Relaxed structures from a DFT study of Te on As's site at the Ga core of the perfect 60° dislocation in GaAs (F-43m)

They can include metastable forms and reference structures, such as a clean host or a free molecule. Learned potentials proposed many of the starting structures, and made any amorphous part.

The defect in the dipole's cell (As287Ga288Te, charge +1), relaxed in r2SCAN:
576
Lattice="18.9511 -19.7375 -0.8986 22.6495 19.7375 0.508 0 0 16.0337" pbc="T T T"
As 24.83 -0.431 -0.221
As 23.016 -3.708 0.015
Ga 18.337 -2.88 0
Ga 25.321 -2.875 0.017
Ga 23.183 -6.174 0.143
As 16.102 -3.754 0.087
As 20.652 -16.859 0.209
Ga 23.033 -16.025 0.206
As 23.193 -13.559 0.236
As 25.608 -10.278 0.232
Ga 20.933 -9.452 0.223
As 20.877 -6.991 0.164
As 27.956 -6.928 0.209
Ga 16.272 -6.192 0.224
As 30.33 -3.445 0.197
Ga 16.139 -16.03 0.268
As 16.282 -13.577 0.326
Ga 25.557 -12.77 0.252
Ga 18.589 -12.737 0.265
As 18.628 -10.283 0.267
Ga 27.954 -9.448 0.272
Ga 30.297 -6.006 0.276
Ga 14.079 -9.474 0.385
As 14.015 -7.055 0.39
Ga 11.646 -3.019 0.417
As 11.139 -0.646 0.381
As 11.791 -10.279 0.51
Ga 32.866 -2.755 0.499
Ga 9.476 -6.367 0.621
As 7.162 -7.048 0.725
As 9.471 -3.986 0.745
As 40.432 -0.436 0.664
As 33.501 -0.325 0.727
Ga 35.927 0.451 0.695
As 36.472 2.872 0.835
Ga 5.17 -2.856 0.876
Ga 1.204 0.444 1.048
Ga 32.31 4.008 0.968
Ga 34.462 7.058 0.958
As 5.709 -0.441 1.073
Ga 8.135 0.33 1.066
As 8.825 2.741 1.138
Te 29.882 3.045 1.134
As 32.137 6.378 1.054
Ga 27.539 7.086 1.24
Ga 29.815 10.284 1.162
Ga 11.358 3.446 1.266
As 11.316 5.998 1.251
Ga 13.65 6.919 1.327
As 13.656 9.442 1.276
As 27.521 9.502 1.256
Ga 15.999 10.269 1.35
Ga 25.329 13.593 1.34
Ga 25.431 3.76 1.403
As 18.401 6.152 1.407
As 25.299 6.198 1.352
Ga 20.704 6.986 1.403
As 20.665 9.446 1.377
Ga 22.967 10.286 1.351
As 23.025 12.741 1.381
As 16.062 12.758 1.355
Ga 18.422 13.556 1.398
As 25.502 16.043 1.42
As 14.446 -0.546 1.544
As 16.25 2.833 1.463
As 23.206 2.86 1.5
Ga 18.549 3.687 1.491
As 18.621 16.02 1.459
Ga 20.997 16.865 1.467
Ga 16.673 0.385 1.67
Ga 23.616 0.422 1.736
As 21.363 -0.442 1.752
As 28.245 -0.394 1.791
As 19.52 -3.717 2.026
Ga 21.794 -2.883 1.989
As 26.591 -3.676 2.069
Ga 14.934 -2.93 2.073
Ga 28.935 -2.815 2.135
Ga 19.548 -16.02 2.222
Ga 22.045 -12.735 2.241
As 22.094 -10.27 2.23
Ga 24.424 -9.46 2.226
As 17.423 -7.013 2.228
As 24.386 -6.985 2.164
Ga 19.701 -6.172 2.16
Ga 26.712 -6.155 2.19
As 17.21 -16.881 2.258
As 19.715 -13.563 2.262
Ga 15.192 -12.725 2.345
As 29.118 -10.323 2.296
Ga 17.49 -9.458 2.276
As 31.475 -6.892 2.311
Ga 30.308 0.665 2.294
As 15.204 -10.292 2.375
Ga 12.873 -6.264 2.413
As 12.751 -3.853 2.4
Ga 10.643 -9.517 2.539
Ga 33.852 -6.129 2.455
As 34.016 -3.641 2.506
As 10.614 -7.121 2.598
Ga 36.454 -2.864 2.57
As 36.978 -0.433 2.687
Ga 39.363 0.424 2.676
Ga 6.073 -6.205 2.754
Ga 8.461 -3.094 2.792
Ga 32.681 0.725 2.808
As 6.158 -3.775 2.855
Ga 35.496 3.792 2.869
As 35.545 6.214 2.943
As 2.272 -0.414 3.046
As 33.191 3.091 2.99
As 9.049 -0.728 3.092
Ga 4.652 0.437 3.076
As 5.209 2.863 3.107
Ga 7.657 3.618 3.137
Ga 31.004 7.118 3.096
As 30.966 9.518 3.143
As 7.762 6.109 3.162
As 28.709 6.347 3.233
Ga 10.14 6.885 3.235
As 12.668 2.702 3.308
Ga 28.649 3.962 3.344
As 24.108 9.461 3.348
Ga 12.486 10.312 3.26
Ga 26.388 10.313 3.278
As 26.424 12.746 3.327
Ga 13.148 0.233 3.427
As 26.541 2.888 3.431
Ga 14.986 3.634 3.423
As 14.877 6.121 3.355
As 21.876 6.162 3.412
Ga 17.202 6.966 3.398
Ga 24.149 7.015 3.367
As 17.177 9.444 3.362
Ga 19.504 10.265 3.381
As 19.569 12.73 3.399
Ga 21.898 13.567 3.395
Ga 24.432 16.892 3.44
As 19.761 2.857 3.52
Ga 22.031 3.707 3.491
As 22.096 16.024 3.461
As 17.898 -0.447 3.722
Ga 20.156 0.411 3.715
As 24.808 -0.444 3.789
Ga 27.029 0.473 3.753
As 23.011 -3.714 4.025
Ga 18.336 -2.881 4.009
Ga 25.315 -2.883 4.031
As 16.101 -3.754 4.095
As 20.652 -16.859 4.218
Ga 23.032 -16.025 4.215
As 23.193 -13.559 4.245
As 25.608 -10.278 4.241
Ga 20.931 -9.454 4.232
As 20.874 -6.994 4.173
As 27.957 -6.927 4.219
Ga 16.271 -6.193 4.232
Ga 23.18 -6.178 4.153
As 30.335 -3.443 4.207
Ga 16.143 -16.03 4.278
As 16.283 -13.578 4.335
Ga 25.557 -12.769 4.261
Ga 18.588 -12.738 4.274
As 18.627 -10.284 4.276
Ga 27.954 -9.448 4.282
Ga 30.299 -6.006 4.286
Ga 14.075 -9.476 4.394
As 14.014 -7.056 4.399
Ga 11.646 -3.019 4.425
As 11.139 -0.645 4.389
As 11.789 -10.284 4.519
Ga 32.881 -2.755 4.507
Ga 9.476 -6.367 4.63
As 7.162 -7.047 4.733
As 40.43 -0.435 4.673
Ga 35.952 0.443 4.716
As 9.471 -3.986 4.753
As 33.548 -0.338 4.774
Ga 5.17 -2.856 4.884
As 36.481 2.867 4.853
Ga 32.144 3.986 5.024
Ga 34.456 7.05 4.97
As 5.709 -0.441 5.081
Ga 8.135 0.33 5.074
Ga 1.203 0.445 5.056
As 8.825 2.741 5.146
As 32.138 6.368 5.074
As 29.92 3.099 5.183
Ga 29.814 10.285 5.172
Ga 11.358 3.446 5.274
As 11.316 5.998 5.26
Ga 13.65 6.919 5.336
Ga 27.546 7.097 5.265
As 13.656 9.442 5.285
As 27.518 9.511 5.269
Ga 25.329 13.593 5.348
Ga 25.412 3.745 5.438
As 18.401 6.152 5.416
As 25.306 6.19 5.363
Ga 20.703 6.985 5.412
As 20.665 9.446 5.385
Ga 15.999 10.269 5.358
Ga 22.967 10.286 5.36
As 23.025 12.741 5.389
As 16.062 12.759 5.364
Ga 18.422 13.556 5.406
As 25.502 16.043 5.428
As 16.25 2.833 5.471
As 23.188 2.856 5.518
Ga 18.55 3.687 5.499
As 18.621 16.021 5.468
Ga 20.997 16.866 5.475
As 14.446 -0.546 5.553
Ga 16.673 0.385 5.678
As 21.356 -0.445 5.763
As 28.271 -0.367 5.8
Ga 23.608 0.418 5.75
As 19.518 -3.719 6.035
Ga 21.792 -2.885 5.999
As 26.601 -3.663 6.078
Ga 14.934 -2.93 6.081
Ga 28.946 -2.787 6.141
Ga 30.274 0.877 6.094
Ga 19.549 -16.02 6.231
Ga 22.046 -12.734 6.25
As 22.096 -10.269 6.238
Ga 24.426 -9.457 6.235
As 17.422 -7.013 6.237
As 24.389 -6.981 6.173
Ga 19.7 -6.173 6.169
Ga 26.715 -6.145 6.199
As 17.212 -16.881 6.269
As 19.716 -13.562 6.271
As 29.119 -10.323 6.305
Ga 17.489 -9.458 6.285
As 31.475 -6.892 6.321
Ga 15.191 -12.725 6.354
As 15.203 -10.292 6.383
Ga 12.873 -6.263 6.421
As 12.751 -3.852 6.408
Ga 10.643 -9.516 6.547
Ga 33.852 -6.129 6.466
As 34.016 -3.642 6.521
As 10.615 -7.12 6.606
Ga 36.455 -2.866 6.581
As 36.989 -0.437 6.709
Ga 39.369 0.423 6.691
Ga 6.073 -6.204 6.762
Ga 8.461 -3.094 6.8
Ga 32.589 0.733 6.795
As 6.158 -3.774 6.863
Ga 35.477 3.795 6.871
As 33.183 3.088 6.984
As 35.547 6.215 6.952
As 9.049 -0.727 7.101
As 2.273 -0.413 7.054
Ga 4.652 0.437 7.084
As 5.21 2.863 7.115
Ga 7.657 3.618 7.146
Ga 30.994 7.125 7.1
Ga 28.752 3.91 7.191
As 7.762 6.11 7.171
As 28.717 6.316 7.236
Ga 10.141 6.885 7.243
As 30.966 9.523 7.154
As 12.668 2.702 7.316
Ga 12.486 10.312 7.269
Ga 26.386 10.318 7.29
As 26.423 12.749 7.337
Ga 13.148 0.233 7.435
As 26.592 2.914 7.431
Ga 14.985 3.634 7.431
As 14.876 6.121 7.364
As 21.876 6.162 7.421
Ga 17.201 6.966 7.407
Ga 24.151 7.014 7.371
As 17.177 9.444 7.371
As 24.108 9.461 7.356
Ga 19.504 10.265 7.389
As 19.569 12.731 7.407
Ga 21.897 13.567 7.403
Ga 24.432 16.893 7.448
As 19.755 2.857 7.531
Ga 22.023 3.707 7.506
As 22.096 16.024 7.469
As 17.896 -0.448 7.731
Ga 20.152 0.41 7.725
Ga 27.034 0.499 7.747
As 24.818 -0.436 7.795
As 23.014 -3.711 8.033
Ga 18.335 -2.881 8.017
Ga 25.318 -2.874 8.037
As 16.1 -3.755 8.104
As 20.655 -16.859 8.226
Ga 23.034 -16.025 8.223
As 25.609 -10.277 8.249
Ga 20.932 -9.453 8.24
As 20.876 -6.993 8.181
As 27.958 -6.925 8.227
Ga 16.271 -6.194 8.241
Ga 23.182 -6.175 8.161
As 30.336 -3.44 8.213
Ga 16.136 -16.031 8.284
As 16.283 -13.579 8.343
As 23.194 -13.559 8.253
Ga 25.558 -12.769 8.269
Ga 18.588 -12.738 8.282
As 18.627 -10.284 8.284
Ga 27.954 -9.446 8.29
Ga 30.298 -6 8.294
Ga 14.074 -9.477 8.402
As 14.014 -7.056 8.407
Ga 11.646 -3.019 8.433
As 11.139 -0.645 8.398
As 11.789 -10.285 8.527
Ga 32.873 -2.742 8.515
Ga 9.476 -6.366 8.638
As 7.162 -7.045 8.741
As 40.437 -0.438 8.685
Ga 35.921 0.448 8.715
As 9.472 -3.985 8.762
As 33.506 -0.319 8.758
Ga 5.17 -2.855 8.893
As 36.471 2.869 8.853
Ga 32.144 3.974 9.018
Ga 34.451 7.049 8.976
As 5.709 -0.44 9.09
Ga 8.135 0.33 9.083
Ga 1.207 0.444 9.066
As 32.136 6.361 9.073
As 8.825 2.742 9.155
As 29.912 3.101 9.151
Ga 29.812 10.288 9.179
Ga 11.358 3.447 9.282
As 11.315 5.998 9.268
Ga 13.649 6.919 9.345
Ga 27.554 7.086 9.254
As 13.656 9.442 9.294
As 27.52 9.503 9.272
Ga 25.433 3.75 9.426
As 18.4 6.153 9.425
As 25.309 6.193 9.368
Ga 20.703 6.987 9.419
As 20.664 9.447 9.393
Ga 15.999 10.269 9.367
Ga 22.966 10.287 9.367
As 23.024 12.742 9.397
As 16.063 12.757 9.374
Ga 18.422 13.555 9.415
Ga 25.327 13.597 9.356
As 25.501 16.046 9.437
As 16.247 2.833 9.48
As 23.203 2.861 9.519
Ga 18.544 3.687 9.508
As 18.622 16.019 9.478
Ga 20.998 16.864 9.484
As 14.445 -0.546 9.562
Ga 16.673 0.385 9.687
As 21.36 -0.442 9.77
As 28.273 -0.359 9.796
Ga 23.612 0.422 9.753
As 19.52 -3.717 10.044
Ga 21.794 -2.883 10.006
As 26.603 -3.66 10.085
Ga 14.934 -2.93 10.09
Ga 28.946 -2.778 10.145
Ga 30.27 0.896 10.089
Ga 19.55 -16.02 10.237
As 22.096 -10.268 10.246
Ga 24.426 -9.456 10.243
As 17.423 -7.013 10.245
As 24.39 -6.979 10.181
Ga 19.701 -6.171 10.177
Ga 26.716 -6.142 10.206
As 17.213 -16.882 10.272
As 19.716 -13.562 10.279
Ga 22.046 -12.734 10.258
As 29.119 -10.322 10.313
Ga 17.489 -9.457 10.293
As 31.475 -6.89 10.328
Ga 15.191 -12.724 10.36
As 15.204 -10.292 10.391
Ga 12.873 -6.263 10.429
As 12.751 -3.851 10.417
Ga 33.852 -6.126 10.472
As 34.014 -3.639 10.524
Ga 10.643 -9.515 10.553
As 10.615 -7.12 10.614
Ga 36.452 -2.864 10.588
As 36.978 -0.434 10.704
Ga 39.362 0.423 10.694
Ga 6.074 -6.203 10.77
Ga 8.462 -3.093 10.808
Ga 32.577 0.732 10.805
As 6.159 -3.774 10.872
Ga 35.476 3.795 10.875
As 33.183 3.086 10.986
As 35.548 6.215 10.956
As 9.049 -0.727 11.109
As 2.274 -0.414 11.065
Ga 4.653 0.437 11.094
As 5.21 2.863 11.124
Ga 28.753 3.914 11.147
Ga 30.996 7.126 11.094
Ga 7.657 3.618 11.155
As 7.762 6.11 11.179
As 28.718 6.319 11.236
As 30.966 9.524 11.159
As 12.667 2.703 11.325
Ga 10.141 6.885 11.252
Ga 12.486 10.314 11.277
Ga 26.386 10.319 11.288
As 26.423 12.751 11.342
Ga 13.148 0.233 11.444
As 26.594 2.918 11.431
Ga 14.985 3.635 11.441
As 14.876 6.121 11.372
As 21.876 6.164 11.427
Ga 17.201 6.966 11.415
Ga 24.15 7.017 11.372
As 17.177 9.444 11.38
As 24.108 9.463 11.362
Ga 19.504 10.265 11.398
As 19.569 12.73 11.417
Ga 21.898 13.567 11.412
As 19.757 2.857 11.536
Ga 22.025 3.708 11.502
As 22.096 16.024 11.479
Ga 24.432 16.892 11.458
As 17.898 -0.447 11.74
Ga 20.156 0.411 11.732
Ga 27.035 0.501 11.739
As 24.82 -0.434 11.8
As 23.016 -3.709 12.04
Ga 18.337 -2.88 12.025
Ga 25.319 -2.873 12.043
As 16.101 -3.754 12.112
As 20.652 -16.859 12.235
Ga 23.032 -16.025 12.232
Ga 20.933 -9.452 12.248
As 20.876 -6.991 12.19
As 27.958 -6.924 12.234
Ga 16.272 -6.193 12.249
Ga 23.182 -6.174 12.168
As 30.336 -3.439 12.218
Ga 16.144 -16.03 12.288
As 23.194 -13.559 12.262
Ga 25.557 -12.768 12.278
Ga 18.589 -12.737 12.29
As 18.628 -10.283 12.292
As 25.609 -10.277 12.257
Ga 27.954 -9.445 12.298
Ga 30.298 -5.999 12.301
As 16.284 -13.577 12.35
Ga 14.076 -9.475 12.41
As 14.015 -7.055 12.415
Ga 11.647 -3.018 12.442
As 11.139 -0.645 12.407
As 11.79 -10.283 12.534
Ga 32.874 -2.746 12.52
Ga 9.477 -6.366 12.645
As 7.163 -7.045 12.75
As 40.429 -0.436 12.691
Ga 35.927 0.445 12.718
As 9.472 -3.985 12.77
As 33.515 -0.325 12.758
Ga 5.17 -2.856 12.902
As 36.483 2.867 12.851
Ga 32.147 3.987 13.009
Ga 34.458 7.052 12.98
As 5.71 -0.441 13.099
Ga 8.135 0.33 13.092
Ga 1.203 0.445 13.074
As 29.916 3.098 13.116
As 32.14 6.369 13.072
As 8.825 2.741 13.164
Ga 27.547 7.104 13.242
Ga 29.815 10.288 13.185
Ga 11.358 3.447 13.291
As 11.316 5.998 13.276
As 13.656 9.442 13.302
As 27.518 9.516 13.276
Ga 25.413 3.753 13.412
As 18.401 6.153 13.433
As 25.307 6.198 13.373
Ga 13.649 6.92 13.353
Ga 20.703 6.986 13.427
As 20.666 9.446 13.402
Ga 15.999 10.27 13.375
Ga 22.968 10.287 13.375
As 23.025 12.741 13.406
As 16.061 12.76 13.381
Ga 18.421 13.557 13.424
Ga 25.329 13.593 13.366
As 25.502 16.043 13.446
As 16.25 2.833 13.488
As 23.192 2.859 13.522
Ga 18.549 3.687 13.516
As 18.619 16.022 13.486
Ga 20.995 16.865 13.493
As 14.446 -0.545 13.57
Ga 16.674 0.385 13.695
As 21.363 -0.441 13.78
As 28.278 -0.363 13.793
Ga 23.617 0.422 13.76
Ga 21.794 -2.883 14.014
As 19.52 -3.717 14.052
As 26.604 -3.66 14.092
Ga 14.934 -2.929 14.098
Ga 30.274 0.894 14.075
Ga 19.547 -16.019 14.248
As 24.39 -6.979 14.189
Ga 19.702 -6.171 14.185
Ga 26.716 -6.143 14.214
Ga 28.948 -2.784 14.152
As 17.209 -16.881 14.283
As 19.715 -13.562 14.287
Ga 22.046 -12.734 14.266
As 22.096 -10.268 14.255
As 29.119 -10.323 14.32
Ga 17.49 -9.456 14.301
Ga 24.426 -9.456 14.251
As 17.424 -7.012 14.253
As 31.475 -6.891 14.335
Ga 15.193 -12.723 14.369
As 15.205 -10.291 14.399
Ga 12.874 -6.262 14.437
As 12.751 -3.851 14.425
Ga 33.851 -6.126 14.481
As 34.011 -3.638 14.533
Ga 10.646 -9.514 14.561
As 10.616 -7.119 14.623
Ga 36.45 -2.864 14.597
As 36.973 -0.433 14.714
Ga 39.36 0.425 14.705
Ga 6.074 -6.205 14.779
Ga 8.462 -3.094 14.817
Ga 32.575 0.721 14.795
As 6.159 -3.775 14.881
Ga 35.502 3.797 14.871
As 33.21 3.073 14.956
Ga 28.659 3.989 14.992
As 35.548 6.217 14.964
As 9.049 -0.728 15.118
As 2.273 -0.414 15.071
Ga 4.652 0.437 15.101
As 5.209 2.863 15.132
Ga 31.01 7.127 15.094
Ga 7.657 3.618 15.163
As 7.762 6.11 15.187
As 28.714 6.362 15.239
As 30.968 9.524 15.168
As 12.668 2.702 15.334
Ga 10.141 6.885 15.26
Ga 12.486 10.313 15.285
Ga 26.388 10.313 15.302
As 26.57 2.917 15.427
Ga 14.986 3.634 15.449
As 14.877 6.121 15.381
As 21.876 6.163 15.436
Ga 17.202 6.966 15.423
Ga 24.149 7.017 15.379
As 17.177 9.444 15.388
As 24.108 9.462 15.372
Ga 19.504 10.265 15.406
As 19.569 12.73 15.424
As 26.424 12.746 15.353
Ga 21.898 13.566 15.42
Ga 13.148 0.233 15.452
As 19.76 2.857 15.546
Ga 22.029 3.708 15.515
As 22.096 16.024 15.486
Ga 24.432 16.892 15.465
As 17.898 -0.447 15.747
Ga 20.156 0.411 15.74
Ga 27.049 0.5 15.734
